TaRu3Ge2 (space group P4/mmm, tetragonal) by r²SCAN => a 3.013 Å, lattice constant c 9.438 Å, density 12.20 g/cc, mean nearest-neighbour (NN) spacing 2.614 Å, shortest interatomic contact 2.578 Å
Pd5Zn2Si (space group Pbam, orthorhombic), Cu_Zn center, 1 in every 8 substituted by r²SCAN => a 5.385 Å, b-axis length 10.29 Å, lattice constant c 4.049 Å, average distance from the dopant site to its 10 nearest neighbors 2.678 Å, ΔV/V (per-atom volumes) -0.400 %
Sr3ScTi2O9 (space group P-3m1, trigonal), N_O center (next to 2 Ti), 1 in every 18 substituted by r²SCAN => a 5.633 Å, lattice constant c 6.840 Å, average distance from the dopant site to its 2 nearest neighbors 2.077 Å, ΔV/V (per-atom volumes) 0.291 %
TiNbMo (space group P3m1, trigonal), Mn_Mo center, 1 in every 9 substituted by r²SCAN => a 4.459 Å, lattice constant c 2.874 Å, average distance from the dopant site to its 8 nearest neighbors 2.708 Å, ΔV/V (per-atom volumes) -1.115 %